* BaCF [C2/m]: r2SCAN+rVV10 (remark: doubtful: the cell isn't fully relaxed) calculated smallest direct gap 3.623 eV